Calculated properties

| compound | case | functional | remark | ΔBE(I 3d5/2) vs. I bonded to Hf in HfI4(g) [eV] | I 3d5/2 binding-energy shift excluding final-state relaxation, relative to I bound to Hf in gaseous HfI4 [eV] | core-hole screening part of the I 3d5/2 CLS relative to I bonded to Hf in an isolated HfI4 molecule [eV] |
|---|---|---|---|---|---|---|
| clean α-Al2O3(0001) surface | I atom (in HfI3; bonded to Hf, and to Al of the surface; one of 3 alike) of reacted HfI4 (split into HfI3 (on Al and O) and I (on Al)), 0.73 nm⁻² coverage | r²SCAN ΔSCF on r²SCAN+rVV10 geometries | not checked against measurements; other products may be lower | -0.63 | 0.06 | -0.69 |